When diffusion of interstitial Sn in diamond-cubic Si (+2 charge state) is calculated with RPA+ on HSE06's orbitals (remark: In earlier runs, with structures that HSE06 relaxed itself, its barrier was 1.37 eV, so r2SCAN's may not suit this or the later methods; The program warned of gap_may_close), the migration energy for three-dimensional diffusion is 1.09 eV.

We ran r2SCAN with HSE06 band edges on the Vac_Al defect in Ag2AlBS4 (I-4, no. 82) (optimal growth conditions for forming the defect) and found that its formation energy in the +2 charge state with the Fermi level at the valence band maximum is 1.24 eV, its formation energy in the +1 charge state with the Fermi level at the valence band maximum is 0.97 eV, its formation energy in the 0 charge state with the Fermi level at the valence band maximum is 1.86 eV, its formation energy in the -1 charge state with the Fermi level at the valence band maximum is 3.07 eV, its formation energy in the -2 charge state with the Fermi level at the valence band maximum is 4.27 eV and its formation energy in the -3 charge state with the Fermi level at the valence band maximum is 6.07 eV.

We ran r2SCAN on a (001) slab of Sr5Pd2In (I4/mcm, no. 140) (outermost layer In, subsurface 2 Sr and, on the other side, outermost layer 2 Sr, subsurface SrPd2) and found that its mean specific surface energy is 0.66 J m-2 and its mean tensile surface stress averaged over in-plane directions is -0.1 N/m.

We ran r2SCAN with HSE06 band edges on the S_Cl defect in KZn2(BO3)Cl2 (R32, no. 155) (remark: further charges may be stable) and found that its number of unpaired electrons per defect of charge 0 is 1 and its number of unpaired electrons per defect of charge -1 is 0.00.

When F on O's site in Na2S2O3 (P21/c) (site 4e at 0.16 0.7 0.12) is calculated with r2SCAN with HSE06 band edges, the number of unpaired electrons per defect of charge +1 is 0.00, the number of unpaired electrons per defect of charge 0 is 1 and the number of unpaired electrons per defect of charge -1 is 0.00.

We ran r2SCAN+U+rVV10 on Fe(SO4)2 (C2/m) and found that its saturation magnetic polarisation Js is 0.53 T and its spin polarization ratio at the Fermi level is -100 %.

We ran r2SCAN on the neutral Vac_Zr defect in Zr4CN3 (Pm-3m, no. 221) (1a site (0, 0, 0), Zr-rich conditions) and found that its formation enthalpy is 2.98 eV.

We ran r2SCAN on a disordered solid solution of Sc2S2.25Se0.75 (Fddd, no. 70) and found that its cell volume per atom is 22.1 Å³ per atom.